[r2SCAN meta-GGA] interstitial H in amorphous InGaZnO4 of low density (5.24 g/cm³), 168-atom sample no. 7 (remark: a learned potential made the glass; not checked against measurements; the RPA puts such levels lower in energy): +1/-1 charge-state transition level measured downward from the CBM (each charge at its preferred site, non-hydride configurations excluded at -1) = -0.91 eV, (+1/-1) charge transition level below the conduction band minimum, between the most stable site of each charge state = -0.35 eV